Computed values

* BaSe$_2$ (C2/c), temperature: 600, bands: hse06, doping: 19: Boltzmann transport with scattering in proportion to the density of states (r2SCAN's bands fitted to HSE06's, with spin-orbit coupling) thermoelectric power for 10¹⁹ electrons/cm³ at 600 K in the DOS scattering model -407 μV K⁻¹, thermopower at 600 K for 10¹⁹ cm⁻³ hole doping with a scattering rate proportional to the density of states 488 μV K⁻¹
* Tl$_2$CuCdScTe$_4$ (R3m), temperature: 600, bands: hse06, doping: 19: Boltzmann transport with scattering in proportion to the density of states (r2SCAN's bands fitted to HSE06's, with spin-orbit coupling) thermoelectric power for 10¹⁹ electrons/cm³ at 600 K in the DOS scattering model -425 μV K⁻¹, thermopower at 600 K for 10¹⁹ cm⁻³ hole doping with a scattering rate proportional to the density of states 261 μV K⁻¹
* KTl6In7S14 (R-3), temperature: 600, bands: hse06, doping: 19: Boltzmann transport with scattering in proportion to the density of states (r2SCAN's bands fitted to HSE06's, with spin-orbit coupling) thermoelectric power for 10¹⁹ electrons/cm³ at 600 K in the DOS scattering model -299 μV K⁻¹, thermopower at 600 K for 10¹⁹ cm⁻³ hole doping with a scattering rate proportional to the density of states 326 μV K⁻¹